DFT results

compound	space group	system	functional	remark	result	expt.
YInGaAlSb₄	Pm	-	r2SCAN+D3(BJ)	without LO-TO splitting	highest Γ-point phonon frequency 309 cm⁻¹	-
MgTaRu₂	Fm3̄m	-	r2SCAN meta-GGA	-	density of states within about 0.2 eV of the Fermi energy 0.718 states/eV per atom; mean Fermi speed 4.224 10⁵ m/s; G_Hill 97.23 GPa; Young's modulus (Voigt–Reuss–Hill average) 253.5 GPa; C11 350.6 GPa; C12 147.0 GPa	-
La₂Si₂Te	R3̄m	-	PET-OMat-S (machine-learned potential)	-	C44 49.90 GPa; VRH Poisson's ratio 0.278; longitudinal wave velocity of the polycrystalline aggregate 4.266 km/s; transverse sound velocity vt of the polycrystalline aggregate 2.366 km/s; θD from elastic constants 263.7 K	-
CaYZn₂	Fm3̄m	-	SevenNet-l3i5 (machine-learned potential)	-	volume per atom 23.6 A^3/atom	-
alpha-Li₂O	-	(110) biaxial strain, ε = +2.4%	r2SCAN-L	doubtful: the result may have an error that comes from the set-up or the analysis	calculated smallest direct gap 5.584 eV	-
Al4RhNi	I422	-	PET-OMat-S (machine-learned potential)	-	volume per atom 15.3 A^3/atom	-
V2MnIr3	P4/mmm	-	HISS	doubtful	volume per atom 14.0 A^3/atom	-
FePdCu2	P4mm	-	MACE-MPA-0 (machine-learned potential)	-	volume per atom 13.0 A^3/atom	-
ordered AlP₀.₈As₀.₂	Imm2	-	vdW-DF3-opt2	-	calculated smallest direct gap 1.406 eV	-
Te	P3₁21	+0.5% [0001] uniaxial strain	WC	-	calculated smallest direct gap 0.445 eV	unstrained Te (hexagonal, P3121): band gap 0.33 eV
CsK₂Tl₂H₅	C2/m	-	r2SCAN meta-GGA	-	calculated electronic band gap 0.50 eV	-
Zn2STe	P3m1	+3% uniaxial strain along [11-20]	GW (G0W0@HSE06)	-	calculated smallest direct gap 1.670 eV	-
chalcopyrite AgAlTe₂	-	(110) biaxial strain, ε = +1.6%	HSE06 hybrid DFT	-	calculated smallest direct gap 1.983 eV	unstrained AgAlTe2 (I-42d): band gap 2.27 eV
Sc₃In₃SnGe₂Al₃	P1̄	-	r2SCAN meta-GGA	-	density of states within about 0.4 eV of the Fermi energy 0.388 states/eV per atom; ω_max(Γ) of the simulation cell 265.0 cm⁻¹; enthalpy of mixing ΔH_mix from the Pmmm end members ScInSnAl and ScInGeAl 5.947 meV/atom	-
TiTaV₂Ge₂	P4mm	-	HSE06 hybrid DFT	-	density of states within about 0.2 eV of the Fermi energy 0.278 states/eV per atom; G_Hill 72.63 GPa; Young's modulus (Voigt–Reuss–Hill average) 193.4 GPa; C11 246.2 GPa; C12 215.9 GPa; C13 102.2 GPa	-
CdGa4Bi4Se	R3m	-	DFT (PBEsol)	-	formation energy -0.06 eV/atom	-
NbV₂Mo₃	C2/m	-	PET-OMAD-S (machine-learned potential)	without LO-TO splitting	highest Γ-point phonon frequency 270 cm⁻¹	-
Ta3Mo2	I4/mmm	-	r2SCAN+SOC	-	density of states within about 0.2 eV of the Fermi energy 0.858 states/eV per atom	-
ordered Mg₀.₄Cd₀.₂Zn₀.₄Se	Imm2	-	r2SCAN meta-GGA	-	volume per atom 25.3 A^3/atom	-
In₃Ga₂AlP₆	P4̄m2	-	DFT-LDA	-	directionally averaged hole effective mass (harmonic mean) 0.184 m_0	-
ordered BeZn₀.₅Cd₀.₅Se₂	Pc	-	B3LYP	-	calculated electronic band gap 3.58 eV	-
LaCoP	I4₁md	(001) biaxial strain, ε = -0.8%	r2SCAN meta-GGA	-	density of states within about 0.2 eV of the Fermi energy 0.956 states/eV per atom; strain energy Es 1.265 meV/atom; avg. in-plane stress (+ = tension) -1.486 GPa	-
layered perovskite Rb₂MgF₄	-	-	r2SCAN meta-GGA	without LO-TO splitting	highest Γ-point phonon frequency 432 cm⁻¹	-
ordered Mg₀.₂Cd₀.₄Zn₀.₄S	Imm2	(001) biaxial strain, ε = -1%	DFT (PBEsol)	-	volume per atom 21.8 A^3/atom	-
hexacelsian (BaAl₂Si₂O₈)	P3̄	-	DFT (PBEsol)	-	formation energy -3.10 eV/atom	BaAl2Si2O8 (phase not stated): formation enthalpy -4222.1 kJ/mol (298 K)
HfTaMn₂	P4/mmm	-	DFT (PBEsol)	doubtful: it relaxed to a cell whose proportions differ from the given one's by over 8%	magnetic moment 0.09 μB/atom	-
NiAl₄Ga	P4/mmm	-	HSE06 hybrid DFT	-	compression modulus 94 GPa	-
EuLiSF	P4/nmm	-	HSE06 hybrid DFT	-	compression modulus 53 GPa	-
BaGa₂O₄	I4₁/a	-	DFT (PBEsol)	-	compression modulus 107 GPa	-
WC-type RuB	-	(101̄0) biaxial strain, ε = +2%	r2SCAN meta-GGA	without LO-TO splitting	highest Γ-point phonon frequency 516 cm⁻¹	-
Mg₂LaTaSe₆	R3̄	-	GAM	-	compression modulus 45 GPa	-
TiVNi₆	Cmmm	-	DFT (PBEsol)	-	calculated electronic band gap 0.00 eV	-